Relaxed structures from a DFT study of perovskite KNbO3; (111) film at 0% biaxial strain

They can include metastable forms, forms that only their symmetry keeps from distorting, and reference structures, such as a clean host or a free molecule. Many lattices were held, and may come from another functional. Learned potentials proposed many of the starting structures, and made any amorphous part.

A crystal, started in the perovskite structure (4 K, 4 Nb and 12 O atoms), loosely relaxed in PBEsol while clamped as a (111) film:
20
Lattice="4.0284 3.9545 0.029 4.0047 -4.0047 0 -0.0236 0.0502 -8.0385" pbc="T T T"
O 2.011 -1.952 -7.985
O 2.023 2.027 -7.971
Nb 5.923 -1.945 -6.086
Nb 5.935 2.035 -6.072
O 4.037 -1.992 -5.98
O 2.033 0.012 -5.969
O 6.05 -0.013 -5.955
O 4.048 1.988 -5.965
O 2.023 -1.98 -3.966
K 3.973 -0.002 -4.028
K 7.99 -0.027 -4.014
O 2.035 2 -3.951
Nb 5.935 -2.051 -2.068
Nb 5.947 1.929 -2.053
O 4.049 -1.989 -1.961
O 2.045 0.012 -1.951
O 6.061 -0.013 -1.937
O 4.061 1.99 -1.946
K 3.985 -0.018 -0.01
K 8.002 -0.043 0.005

A crystal, started in the perovskite structure (KNbO3), relaxed in PBEsol while clamped as a (111) film:
{"group": "Cm", "cell": {"a": 5.673, "b": 5.664, "c": 3.997, "beta": 90.1}, "sites": [["K", "2a", 0.489, 0.5, 0.9995], ["Nb", "2a", 0.4781, 0, 0.5092], ["O", "2a", 0.0047, 0.5, 0.985], ["O", "4b", 0.2549, 0.2491, 0.4863]]}

A crystal, started in the perovskite structure (KNbO3), relaxed in r2SCAN+rVV10 while clamped as a (111) film:
{"group": "Cm", "cell": {"a": 5.677, "b": 5.667, "c": 3.998, "beta": 90.1}, "sites": [["K", "2a", 0.0145, 0, 0.0008], ["Nb", "2a", 0.0264, 0.5, 0.4903], ["O", "2a", 0.4992, 0, 0.0153], ["O", "4b", 0.2488, 0.2512, 0.5137]]}

A crystal, started in the perovskite structure (4 K, 4 Nb and 12 O atoms), relaxed in LDA while clamped as a (111) film:
20
Lattice="3.9575 3.9659 0.0034 3.9641 -3.9641 0 0.0066 -0.0018 -7.9316" pbc="T T T"
K 3.976 -3.928 -7.878
O 2.041 -1.996 -7.925
K 3.972 0.037 -7.876
O 2.037 1.969 -7.924
O 4.015 -1.997 -5.947
Nb 1.963 -1.915 -5.863
Nb 5.924 -1.914 -5.862
O 2.037 -0.01 -5.945
O 5.998 -0.009 -5.944
O 4.012 1.968 -5.945
O 2.037 -1.995 -3.96
O 2.034 1.97 -3.958
K 3.972 -3.927 -3.912
K 3.969 0.038 -3.91
O 4.012 -1.996 -1.981
O 2.034 -0.009 -1.98
O 5.995 -0.008 -1.978
O 4.009 1.969 -1.979
Nb 1.96 -1.914 -1.898
Nb 5.921 -1.913 -1.896
